Calculated properties

ScAg₅ [F4̄3m] was studied in HSE06 (remark: without LO-TO splitting), where its maximum zone-center phonon frequency (no LO-TO splitting) equals 264 cm-1.
Ga₂AlAs₃ [C222₁] was studied in r2SCAN (remark: without LO-TO splitting), where its maximum zone-center phonon frequency (no LO-TO splitting) equals 368 cm-1.
Ga3Al2N3P2 [R3m] was studied in PET-OMat-S (machine-learned potential) (remark: without LO-TO splitting), where its maximum zone-center phonon frequency (no LO-TO splitting) equals 691 cm-1.
Within r2SCAN, InGa₅ScP₇ [R3m] (remark: without LO-TO splitting) is found to have a maximum zone-center phonon frequency (no LO-TO splitting) of 402 cm-1.
Within r2SCAN, ScAgSeTe [R3̄m] (at a pressure of 1.5 GPa) (remark: without LO-TO splitting) is found to have a maximum zone-center phonon frequency (no LO-TO splitting) of 228 cm-1.
BaCu₂S₂ [I4₁/amd] (under biaxial strain of -1% in the (001) plane) was studied in PBEsol (remark: without LO-TO splitting), where its maximum zone-center phonon frequency (no LO-TO splitting) equals 401 cm-1.
Within HSE06, In₄NPAs₂ [R3m] (remark: without LO-TO splitting) is found to have a maximum zone-center phonon frequency (no LO-TO splitting) of 513 cm-1.
ScZrRuPt [F4̄3m] was studied in SOGGA (remark: without LO-TO splitting), where its maximum zone-center phonon frequency (no LO-TO splitting) equals 252 cm-1.
Within HSE12s, Ir₂Ag₃ [R3̄m] (remark: without LO-TO splitting) is found to have a maximum zone-center phonon frequency (no LO-TO splitting) of 182 cm-1.
Ga₅Sb₃N₆As₂ [P3m1] (at the lattice parameters of Ga₅Al₃N₆As₂) was studied in MACE-MPA-0 (machine-learned potential) (remark: without LO-TO splitting), where its maximum zone-center phonon frequency (no LO-TO splitting) equals 763 cm-1.
ordered ZrIn₀.₅Al₀.₅ [P4/mmm] (under biaxial strain of -0.5% in the (100) plane) was studied in HISS (remark: without LO-TO splitting), where its maximum zone-center phonon frequency (no LO-TO splitting) equals 313 cm-1.
MoMnFeAl [P4mm] (under biaxial strain of +2.4% in the (100) plane) was studied in HSE06 (remark: without LO-TO splitting), where its maximum zone-center phonon frequency (no LO-TO splitting) equals 362 cm-1.
Within r2SCAN, SrLa₂SnO₆ [R3] (remark: without LO-TO splitting) is found to have a maximum zone-center phonon frequency (no LO-TO splitting) of 599 cm-1.
ordered Mg₀.₅Hg₀.₅O [R3̄m] (at a pressure of 8 GPa) was studied in PBEsol (remark: without LO-TO splitting), where its maximum zone-center phonon frequency (no LO-TO splitting) equals 709 cm-1.
Within r2SCAN, Ge₅C₃ [R3m] (remark: without LO-TO splitting) is found to have a maximum zone-center phonon frequency (no LO-TO splitting) of 736 cm-1.
Within PET-OMAD-S (machine-learned potential), Ta₂W₃C₂N₃ [P3m1] (remark: without LO-TO splitting) is found to have a maximum zone-center phonon frequency (no LO-TO splitting) of 709 cm-1.
TiRu₅Si₄ [P4/mmm] was studied in PBEsol (remark: without LO-TO splitting), where its maximum zone-center phonon frequency (no LO-TO splitting) equals 464 cm-1.
CaInGeH [P3m1] was studied in PBEsol (remark: without LO-TO splitting), where its maximum zone-center phonon frequency (no LO-TO splitting) equals 1134 cm-1.
ZrOHI [R3̄m] (at a pressure of 8 GPa) was studied in rVV10 (remark: without LO-TO splitting), where its maximum zone-center phonon frequency (no LO-TO splitting) equals 1306 cm-1.
Within PET-OMat-S (machine-learned potential), ordered AlP₀.₂₅As₀.₇₅ [P3m1] (remark: without LO-TO splitting) is found to have a maximum zone-center phonon frequency (no LO-TO splitting) of 423 cm-1.
Sr₂LaSbO₆ [C2/m] was studied in MACE-MPA-0 (machine-learned potential) (remark: without LO-TO splitting), where its maximum zone-center phonon frequency (no LO-TO splitting) equals 675 cm-1.
Within HSE06, PbZn₃Se₂STe [Cm] (remark: without LO-TO splitting) is found to have a maximum zone-center phonon frequency (no LO-TO splitting) of 273 cm-1.
Within r2SCAN, half-Heusler HfPtGe (remark: without LO-TO splitting) is found to have a maximum zone-center phonon frequency (no LO-TO splitting) of 182 cm-1.
Within SevenNet-0 (machine-learned potential), B19 WIr [Pmma] (under biaxial strain of -1.5% in the (010) plane) (remark: without LO-TO splitting) is found to have a maximum zone-center phonon frequency (no LO-TO splitting) of 165 cm-1.